Calculated properties

r2SCAN+rVV10 predicts that ZB Ga0.75Sc0.25N containing 2.08% yttrium (cation basis) (stress-free, one quasi-random Ga35Sc12YN48 cell) (remark: not checked against measurements) has an energy relative to the wurtzite phase of 58.6 meV per formula unit.
TASK on r2SCAN geometries predicts that 4H-SiC (P63mc) at a substitutional Ga doping level of 7.6×10²⁰/cm³ (1.56% of C lattice sites) (periodic array of neutral dopants, site beside 4 Si (hexagonal), at the undoped r2SCAN lattice, site symmetry 3m, no spin-orbit coupling) (remark: not checked against measurements; another form is close in energy, and other methods may prefer it) has a shift on doping of the lowest level into which the valence band edge splits (majority spin) of -0.136 eV, a spectral weight of the lowest level into which the valence band edge splits (majority spin) of 79 %, a shift on doping of the second-lowest level into which the valence band edge splits (majority spin) of 1.015 eV and a spectral weight of the second-lowest level into which the valence band edge splits (majority spin) of 17 %.